Simulation summary

gaseous IrH2Cl2, name: dichlorodihydridoiridium; ωB97M-V without VV10//ωB97X-D3(BJ) (remark: not checked against measurements); mean static electronic polarizability 10.8 Å³
gaseous RhF5, name: rhodium pentafluoride; ωB97M-V without VV10//ωB97X-D3(BJ) (remark: not checked against measurements); mean static electronic polarizability 7.38 Å³
gaseous InMe2(GeH3), name: (germyl)dimethylindium; ωB97M-V without VV10//ωB97X-D3(BJ) (remark: not checked against measurements); mean static electronic polarizability 15.3 Å³
gaseous HfBr(NMe2), name: bromo(dimethylamido)hafnium; ωB97M-V without VV10//ωB97X-D3(BJ) (remark: not checked against measurements; the spin-orbit correction may lower a closed shell slightly too much); mean static electronic polarizability 18.5 Å³